Heusler FeCo2In in Fm-3m | r²SCAN | elastic Debye temperature: 401.0 K
AuPd2Ta in No. 139, using the TaPd2Cu cell parameters | r²SCAN | elastic Debye temperature: 352.2 K
AuIrMo in No. 11 | GGA-PBEsol | elastic Debye temperature: 322.7 K
GeN in No. 58 | WC | elastic Debye temperature: 434.6 K
AlIn6PSb6 in No. 44 | SevenNet-0 (machine-learned potential) | elastic Debye temperature: 161.9 K
Ge2MoSi2Ti in No. 22 | r²SCAN | elastic Debye temperature: 552.1 K
Ca2SnTe3 in No. 164 | GGA-PBEsol | elastic Debye temperature: 230.6 K
CoIr2Nb in No. 40, using the WIr2Co cell parameters | GGA-PBEsol | elastic Debye temperature: 465.1 K
Al3As6Ga2In in No. 146 | GGA-PBEsol | elastic Debye temperature: 326.8 K
Ca2Ti2SnO8 in C2/m | GGA-PBEsol | elastic Debye temperature: 458.4 K
MgScAlTe4 in I-4 | r²SCAN | elastic Debye temperature: 167.9 K
GaMoO4 in No. 65 | r²SCAN | elastic Debye temperature: 674.1 K